DFT results

[PET-OMAD-S (machine-learned potential)] Zr2TiSi2 [P4/mbm]: B0 = 129 GPa
[HSE06] ordered Si1.5Sn0.5C [P3m1]: B0 = 134 GPa
[rVV10] AtIBr2 [Cmc21]: B0 = 13 GPa
[LDA] MnCo3Pd2Ni2 [P-4m2]: B0 = 217 GPa
[r2SCAN] Ag6CdAl [P4/mmm]: B0 = 102 GPa
[PET-OMat-S (machine-learned potential)] RuAgCo [Pmm2]: B0 = 154 GPa
[PET-OMAD-S (machine-learned potential)] HfAu4 [I4/m]: B0 = 161 GPa
[rigid-ion Morse (force field)] Mg7NiO8 [P4/mmm]: B0 = 172 GPa
[EAM (force field)] Fe3PtPdNi7 [Pmmm]: B0 = 162 GPa
[GAM] Pb3Si3N8 [P-6]: B0 = 94 GPa
[r2SCAN] MgBeHg2Te4 [P3m1]: B0 = 42 GPa
[SevenNet-0 (machine-learned potential)] HfCuIn [P-62m] (remark: doubtful: it relaxed to a cell whose proportions differ from the given one's by over 8%): B0 = 114 GPa